First-principles data

a free-standing (101) film of 5 cation layers cut from tetragonal (P42/nmc) ZrO2 (indexed on a 3.6 × 3.6 × 5.2 Å cell, with 4 × (O added as a peroxide) on each face per 45 Å² cell) was studied in r2SCAN on r2SCAN+rVV10 geometries (remark: not checked against measurements), where its γ_surf (mean of both faces, relative to the crystal and free O2 at 0 K) equals 2.02 J/m2, its relative energy (references: bulk monoclinic P21/c and free O₂, 0 K) equals 653.5 meV per cation, its relative energy of the parent bulk polymorph, referenced to bulk monoclinic P21/c equals 79.8 meV per cation, its ΔE_rxn for bare film + O₂ → surface peroxide, per O added (negative if exothermic) equals 0.555 eV and its absolute value of the vacuum-level discontinuity across the film equals 0.15 eV.
Within rev-vdW-DF2, the (0001) face of Pd₂Si (P6̄2m) (outer planes as cut: Pd3Si/Pd3Si2/Pd3Si/Pd3Si2 at depths of 0.0/1.7/3.5/5.2 Å) (remark: not checked against measurements) is found to have a γ_surf (at mid-range chemical potentials) of 1.82 J/m2, a γ_surf (Si-poor limit) of 1.75 J/m2 and a γ_surf (Si-rich limit) of 1.89 J/m2.
a free-standing (-111) film of 5 cation layers cut from monoclinic (P21/c) HfO2 (at +3% biaxial strain, bare) was studied in one-shot HSE06 on r2SCAN+rVV10 orbitals and geometries (remark: not checked against measurements), where its γ_surf (mean of both faces, relative to the equally strained crystal) equals 1.27 J/m2, its energy above the unstrained bulk P21/c phase equals 431.7 meV per cation and its E_rel of the parent bulk at equal strain (ref. unstrained bulk m-phase, P21/c) equals 66.4 meV per cation.
Within r2SCAN on r2SCAN+rVV10 geometries, a substrate-free Hf₀.₅Zr₀.₅O₂ film 6 cation layers thick, cut parallel to the (100) plane of the monoclinic P21/c crystal (Hf and Zr in alternate planes, 1×2 cell, bare) (remark: not checked against measurements) is found to have a γ_surf (mean of both faces) of 1.83 J/m2, a ΔE_tot w.r.t. the bulk P21/c phase of 523.9 meV per cation and an absolute value of the vacuum-level discontinuity across the film of 0.00 eV.
Within one-shot HSE06 on r2SCAN+rVV10 orbitals and geometries, an unsupported MgO(110) film (NaCl structure, Fm-3m, 10 cation layers) (at -2% biaxial strain, bare) (remark: not checked against measurements) is found to have a γ_surf (mean of both faces, relative to the equally strained crystal) of 2.45 J/m2, an energy relative to the bulk rock salt (Fm-3m) phase without strain of 390 meV per cation and an energy of the equally strained crystal that it was cut from relative to the bulk rock salt (Fm-3m) phase without strain of 25.4 meV per cation.
Within r2SCAN+rVV10 on rescaled PBEsol geometries, the (100) surface of Rh (Fm-3m) (unreconstructed) (remark: not checked against measurements) is found to have a γ_surf of 3.02 J/m2.
Within rev-vdW-DF2, the (100) face of Ni₂Si (Pnma) (outer planes as cut: Ni/Si/Si/Ni at depths of 0.0/0.2/0.6/0.8 Å, axes: 5.0 × 3.7 × 7.0 Å) (remark: not checked against measurements) is found to have a γ_surf (at mid-range chemical potentials) of 2.03 J/m2, a γ_surf (Si-poor limit) of 2.16 J/m2 and a γ_surf (Si-rich limit) of 1.90 J/m2.
a freestanding TiO₂ thin film with (100) surfaces and 6 cation layers derived from the orthorhombic α-PbO₂-type structure (Pbcn) (indexed on a 4.5 × 5.5 × 4.9 Å cell, bare) was studied in one-shot HSE06 on r2SCAN+rVV10 orbitals and geometries (remark: not checked against measurements), where its γ_surf (mean of both faces) equals 1.28 J/m2.
C2/m β-Ga₂O₃ as a free-standing (2̄01) film of 6 cation layers (indexed on a 12.2 × 3.0 × 5.8 Å cell, 2×1 cell, with 6 H2O taken up on each face per 45 Å² cell) was studied in LDA on r2SCAN+rVV10 geometries (remark: the same calculation in r2SCAN+rVV10 missed its lab check), where its γ_surf (mean of both faces, relative to the crystal and free H2O at 0 K) equals -1.77 J/m2 and its mean H₂O uptake energy per molecule, relative to the adsorbate-free film (negative if downhill) equals -1.326 eV.
a free-standing (110) film of 10 cation layers cut from zinc blende (F-43m) GaN (indexed on a 4.5 × 4.5 × 4.5 Å cell, bare) was studied in one-shot HSE06 on r2SCAN+rVV10 orbitals and geometries (remark: not checked against measurements), where its γ_surf (mean of both faces) equals 1.94 J/m2, its relative energy (bulk P63mc wurtzite taken as zero) equals 364.3 meV per cation and its energy of the crystal that it was cut from relative to the bulk wurtzite (P63mc) phase equals 17.9 meV per cation.
an unsupported w-ZnO(0001) film (P6_3mc, 4 cation layers) (2×2 cell, with 2 × (F⁻ added on the positive face and H⁺ added on the negative face) per 36 Å² cell) was studied in PBEsol on r2SCAN+rVV10 geometries (remark: not checked against measurements), where its γ_surf (mean of both faces, relative to the crystal and free HF at 0 K) equals 0.33 J/m2 and its excess energy over bulk wurtzite (space group P63mc) and isolated HF at 0 K equals 91.7 meV per cation.
Within PBEsol on r2SCAN+rVV10 geometries, a freestanding SnO₂ thin film with (110) surfaces and 6 cation layers derived from the orthorhombic α-PbO₂-type structure (Pbcn) (indexed on a 4.7 × 5.7 × 5.2 Å cell, bare) (remark: not checked against measurements) is found to have a γ_surf (mean of both faces) of 1.35 J/m2, an excess energy over the rutile-type (P42/mnm) bulk crystal of 315.0 meV per cation, an excess energy of the underlying bulk polymorph over bulk rutile (P42/mnm) of 42.4 meV per cation and an absolute value of the vacuum-level discontinuity across the film of 0.00 eV.